Calculated properties

ZrTi3Te4P2, sheet; PBEsol; density of states within about 0.4 eV of the Fermi energy 0.461 states/eV per atom; mixing energy relative to isostructural Ti2Te2P and Zr2Te2P sheets 12.74 meV atom⁻¹
ZnTl3 in Imm2; LDA; density of states within about 0.4 eV of the Fermi energy 0.431 states/eV per atom; direction-averaged ωp 6.882 eV; directionally averaged resistivity–mean free path product 11.63 10⁻¹⁶ Ω m²
NbTa3S7Se in P3m1, Sb replacing Se, substituted fraction x = 1/4; r²SCAN+D3(BJ) (remark: doubtful: the cells may differ in a second way, such as a distortion that only some of them made, so their differences needn't come from the stated change); density of states within about 0.4 eV of the Fermi energy 0.555 states/eV per atom
ordered Ru2As0.5P0.5 in P4mm; r²SCAN; density of states within about 0.4 eV of the Fermi energy 0.968 states/eV per atom
Zn3Ti3N in Fd-3m, neutral Ti vacancy, 28-atom host supercell; PBEsol; density of states within about 0.4 eV of the Fermi energy 0.670 states/eV per atom
GaTe in P-3m1, Cd substituting for Ga, 1 in 18; PBE; density of states within about 0.4 eV of the Fermi energy 0.302 states/eV per atom
Sn2SSe2Te in P3m1, neutral Te antisite on the Se site (site 2 of 2), 24-atom host supercell; PBE+D3(BJ); density of states within about 0.4 eV of the Fermi energy 0.277 states/eV per atom
NbTa2C3 in P-3m1; PBE; density of states within about 0.4 eV of the Fermi energy 0.321 states/eV per atom
Li3Zn in Fm-3m, Sn substituting for Zn, 1 in 8; r²SCAN; density of states within about 0.4 eV of the Fermi energy 0.379 states/eV per atom
TiHfSe2Te2 in P2/m, Bi replacing Se, substituted fraction x = 1/8; r²SCAN+rVV10; density of states within about 0.4 eV of the Fermi energy 0.399 states/eV per atom
Zn17Lu2 in R-3m, Cd replacing Zn (10-fold site), substituted fraction x = 1/34; r²SCAN; density of states within about 0.4 eV of the Fermi energy 0.215 states/eV per atom
MoTiS2Te2 in P-6m2, Nb replacing Mo, dopant: Nb, 11.1%; PBE+D3(BJ); density of states within about 0.4 eV of the Fermi energy 0.646 states/eV per atom; spin polarisation of the electronic states near the Fermi level 10.26 %; total magnetic moment per cell 2.034 μ_B; highest spin magnetic moment among all atomic sites 0.205 μ_B
Fe3OsB4 in Pm; PBEsol; density of states within about 0.4 eV of the Fermi energy 0.723 states/eV per atom; spin polarisation of the electronic states near the Fermi level -52.35 %; highest spin magnetic moment among all atomic sites 1.625 μ_B
NiCo2Ti3Si3 in Amm2, In replacing Si (next to 4 Co, 2 Ni and 3 Ti), dopant: In, 16.7%; LDA; density of states within about 0.4 eV of the Fermi energy 0.694 states/eV per atom
Al6WTi in C2/m, neutral Al vacancy (next to 8 Al, 2 Ti and 2 W), 24-atom host supercell; r²SCAN; density of states within about 0.4 eV of the Fermi energy 0.345 states/eV per atom
HfTi3Si8 in C222, neutral Ti vacancy (site 2 of 2), 36-atom cell; PBEsol; density of states within about 0.4 eV of the Fermi energy 0.398 states/eV per atom
Mo2Zr Laves phase, Nb replacing Mo, dopant: Nb, 6.25%; PBEsol; density of states within about 0.4 eV of the Fermi energy 0.654 states/eV per atom
ZrMoS4 in P-6m2, As replacing S (next to 3 Mo), substituted fraction x = 1/16; PBE+D3(BJ); density of states within about 0.4 eV of the Fermi energy 0.290 states/eV per atom
Bi2Rh3S2 in C2/m, Sn replacing Bi (site 1 of 2), dopant: Sn, 25%; PBEsol; density of states within about 0.4 eV of the Fermi energy 0.510 states/eV per atom
ordered Sn0.75Ge0.25 in P-4m2, neutral Ge vacancy, 32-atom simulation cell, -1.6% equibiaxial strain parallel to (001); PBEsol; density of states within about 0.4 eV of the Fermi energy 0.309 states/eV per atom
ordered Si1.5Sn0.5C in Cm; rSCAN (remark: doubtful); density of states within about 0.4 eV of the Fermi energy 0.085 states/eV per atom
ZnGeCSe in R3m; PBE+D3; density of states within about 0.4 eV of the Fermi energy 0.049 states/eV per atom
NbTa3Hf2N6 in P-6m2, neutral Ta antisite on the Hf site, 48-atom host supercell; PBEsol; density of states within about 0.4 eV of the Fermi energy 0.268 states/eV per atom
InCo2TiN in P4/mmm; r²SCAN; density of states within about 0.4 eV of the Fermi energy 0.584 states/eV per atom; spin polarisation of the electronic states near the Fermi level -32.42 %; highest spin magnetic moment among all atomic sites 1.397 μ_B